HSE06 gives CuAlTeSe [I2_12_12_1] a high-frequency dielectric constant of 7.11, an index of refraction of 2.67, an optical anisotropy Δn of 0.013, a sub-bandgap reflectance of 0.207 and a high-frequency polarizability α∞ of 15.7 Å³ per formula unit.

HSE06 predicts that GaNbO4 [C2/m] has a high-frequency dielectric constant of 3.97, an index of refraction of 1.99, an optical anisotropy Δn of 0.094, a sub-bandgap reflectance of 0.110 and a high-frequency polarizability α∞ of 8.87 Å³ per formula unit.

HSE06 gives SrZnF4 [Cmc2_1] a high-frequency dielectric constant of 2.20, an index of refraction of 1.48, an optical anisotropy Δn of 0.025, a sub-bandgap reflectance of 0.038 and a high-frequency polarizability α∞ of 5.61 Å³ per formula unit. In the lab, SrZnF4 (I41/a) shows a refractive index of 1.455 (at 589 nm, mean index of uniaxial crystal).

r2SCAN+U and HSE06 predicts that Rb4Fe2O5 [C2/c] has a high-frequency dielectric constant of 3.01, an ionic dielectric constant of 5.93, an index of refraction of 1.73, an optical anisotropy Δn of 0.177, a sub-bandgap reflectance of 0.072 and a high-frequency polarizability α∞ of 21.0 Å³ per formula unit.

r2SCAN and r2SCAN+rVV10 gives GaAl3Sb4 [P-43m] a high-frequency dielectric constant of 11.2, an ionic dielectric constant of 1.28, an index of refraction of 3.35, an optical anisotropy Δn of 0.000, a sub-bandgap reflectance of 0.291 and a high-frequency polarizability α∞ of 42.8 Å³ per formula unit.

HSE06 gives MgTiSiO5 [Cc] a high-frequency dielectric constant of 3.62, an index of refraction of 1.90, an optical anisotropy Δn of 0.146, a sub-bandgap reflectance of 0.097 and a high-frequency polarizability α∞ of 9.89 Å³ per formula unit.

r2SCAN and HSE06 predicts that LaScIrO6 [P-31c] has a high-frequency dielectric constant of 5.30, an ionic dielectric constant of 19.4, an index of refraction of 2.30, an optical anisotropy Δn of 0.194, a sub-bandgap reflectance of 0.155 and a high-frequency polarizability α∞ of 17.6 Å³ per formula unit.

HSE06 gives AgS2O6F2 [P21/c] a high-frequency dielectric constant of 2.88, an index of refraction of 1.70, an optical anisotropy Δn of 0.210, a sub-bandgap reflectance of 0.067 and a high-frequency polarizability α∞ of 15.2 Å³ per formula unit.

r2SCAN predicts that La3AgSiS7 [P6_3] has a high-frequency dielectric constant of 6.49, an ionic dielectric constant of 8.67, an index of refraction of 2.55, an optical anisotropy Δn of 0.012, a sub-bandgap reflectance of 0.190 and a high-frequency polarizability α∞ of 42.8 Å³ per formula unit.

r2SCAN gives Li4Ga3Si3O12Cl [P-43n] a high-frequency dielectric constant of 2.52, an ionic dielectric constant of 2.87, an index of refraction of 1.59, an optical anisotropy Δn of 0.000, a sub-bandgap reflectance of 0.051 and a high-frequency polarizability α∞ of 24.6 Å³ per formula unit.

r2SCAN predicts that RbY2CuS4 [Cmcm] has a high-frequency dielectric constant of 5.74, an ionic dielectric constant of 7.55, an index of refraction of 2.40, an optical anisotropy Δn of 0.224, a sub-bandgap reflectance of 0.169 and a high-frequency polarizability α∞ of 27.4 Å³ per formula unit.

r2SCAN+U and HSE06 predicts that BaLuCuFeO5 [P4mm] has a high-frequency dielectric constant of 4.73, an ionic dielectric constant of 13.1, an index of refraction of 2.17, an optical anisotropy Δn of 0.150, a sub-bandgap reflectance of 0.137 and a high-frequency polarizability α∞ of 15.1 Å³ per formula unit.

r2SCAN and r2SCAN+rVV10 gives CuAl5Te8 [C2] a high-frequency dielectric constant of 7.73, an ionic dielectric constant of 2.09, an index of refraction of 2.78, an optical anisotropy Δn of 0.015, a sub-bandgap reflectance of 0.222 and a high-frequency polarizability α∞ of 69.7 Å³ per formula unit.

r2SCAN+U and HSE06 gives Mg6CoO8 [Fm-3m] a high-frequency dielectric constant of 3.50, an ionic dielectric constant of 5.02, an index of refraction of 1.87, an optical anisotropy Δn of 0.000, a sub-bandgap reflectance of 0.092 and a high-frequency polarizability α∞ of 15.7 Å³ per formula unit.

r2SCAN gives Ca4PNSe [Cmcm] (remark: has imaginary modes) a high-frequency dielectric constant of 6.37, an index of refraction of 2.52, an optical anisotropy Δn of 0.084, a sub-bandgap reflectance of 0.187, a high-frequency polarizability α∞ of 24.4 Å³ per formula unit and a maximum polar-mode LO frequency ωLO of 526 cm-1.

HSE06 predicts that tungsten(VI) oxide [Cmcm] has a high-frequency dielectric constant of 4.69, an index of refraction of 2.17, an optical anisotropy Δn of 0.269, a sub-bandgap reflectance of 0.136 and a high-frequency polarizability α∞ of 7.36 Å³ per formula unit. Experimentally, WO3 (P21/c) has an electronic permittivity of 5 (300 K), a refractive index of 2.5 (single crystal, 298 K, mean of principal indices, modified Chaulnes method) and a size of the birefringence of 0.42 (single crystal, 298 K, maximum birefringence, modified Chaulnes method).